Calculated properties

As2CaGa2 (R-3m, rhombohedral)
functional: HSE06
computed electronic band gap: 0.40 eV

CsF6HfNa (F-43m, cubic)
functional: r²SCAN, of the electrons alone, at long wavelengths
n: 1.412
linear birefringence: 0.000

Sr2LuSbO6 (P21/c)
functional: HSE06
average volume per atom: 13.7 Å³/atom

KCaF3 (potassium calcium fluoride) (Pm-3m, cubic)
functional: r2SCAN
enthalpy of formation: -3.69 eV/atom

AsLiNa2 (P6_3/mmc, hexagonal)
functional: r2SCAN
computed direct band gap: 1.04 eV

Ag2BaNa2Se3 (P-4m2, tetragonal), element: Ba
functional: PBEsol, harmonic
softest optical mode frequency at q = 0 in GGA-PBEsol (negative if unstable): 37 cm^-1
PBEsol maximum zone-center phonon frequency without the nonanalytic term: 243 cm^-1
lowest phonon frequency at cell-doubling q-points (PBEsol, negative if imaginary): 9 cm^-1
largest imaginary phonon frequency from PBEsol (shown as negative, 0 if none): 0 cm^-1
highest phonon frequency calculated with PBEsol: 251 cm^-1
⟨ω_ph⟩ from PBEsol: 118 cm^-1

Ba2O3Pd (Immm, orthorhombic)
functional: r2SCAN
remark: or more
maximum eigenvalue of the hole effective-mass tensor: 50 m_e

CuF4Na (I4/mcm, tetragonal)
functional: r2SCAN
remark: without LO-TO splitting
highest-frequency Γ mode without LO–TO splitting: 665 cm^-1

BaCuP (P6_3/mmc, hexagonal)
functional: r²SCAN+rVV10
average volume per atom: 22.9 Å³/atom

As4O14SiTi (C2, monoclinic)
functional: HSE06
computed electronic band gap: 5.02 eV

HfPd5 (Cmmm, orthorhombic)
functional: PBEsol with the coupling to phonons
linear specific heat coefficient: 4.98 mJ/(mol K²)

CaNiO4Sm (I4mm, tetragonal)
functional: r2SCAN
enthalpy of formation: -2.67 eV/atom

LiCaP (Pnma), start: r²SCAN
functional: G₀W₀@r²SCAN
lowest direct E_g^QP (G0W0 from r2SCAN): 2.53 eV
smallest vertical gap minus band gap by single-shot GW on r2SCAN orbitals: 0.00 eV

Ge2Pt2Th (P4/nmm, tetragonal)
functional: r2SCAN
magnetic moment per atom: 0.00 μ_B/atom

LiMg2Zr (P4/mmm)
functional: r2SCAN
remark: the magnetic order is undecided
magnetic moment per atom: 0.00 μ_B/atom

BeGeLi2 (P6_3/mmc, hexagonal)
functional: isotropic Eliashberg theory in PBEsol
superconducting transition temperature from isotropic Eliashberg theory: 0.0 K